First-principles data

Crystal & Symmetry & System & Theory & Remark & Result \\
\hline
Ca2Pd2Ge & C2/c & (010) surface, 11.2 Å film & r2SCAN+SOC & doubtful: it includes the strain energy of another functional's geometry & specific surface energy 1.05 J/m² \\
Zn$_2$BiSbN$_4$ & Pmn2$_1$, no. 31 & - & B3LYP & - & computed energy gap 2.12 eV \\
Zr$_2$TiPdTe$_8$ & Pm, no. 6 & - & r2SCAN+rVV10 & - & a-axis length 6.613 Å; b lattice parameter 3.958 Å; unit cell dimension c 13.29 Å; crystal density 6.481 g cm⁻³; mean nearest-neighbor separation 2.763 Å; lattice parameter β (conventional cell) 90.43 ° \\
Ag$_8$As & I4/mmm, no. 139 & (100) surface plane, slab thickness = 17.3 Å & DFT-LDA & - & work function φ 4.38 eV \\